- bare (0001) face of beta-Si3N4, surface N atom (bonded to H and 2 Si; 0.4 Å below the adsorbate-free surface's top heavy atom; one of 2 alike) beside reacted SiH2(NHtBu)2 (split into C8H19N2Si (on N and Si), H (on Si) and 2 × H (on N)), coverage 0.67 per nm²: r2SCAN ΔSCF on r2SCAN+rVV10 geometries (remark: its lab check passed, but had no case like this; the surface is metastable, as it has a lower form; other products may be lower) core-level N 1s binding energy (from the vacuum level of the adsorbate-free surface, calibrated to one measured line) 402.87 eV, core-level N 1s binding-energy shift (relative to the substrate's own line) 0.24 eV, initial-state part of the N 1s shift (relative to the substrate's own line) -0.19 eV, final-state (screening) part of the N 1s shift (relative to the substrate's own line) 0.43 eV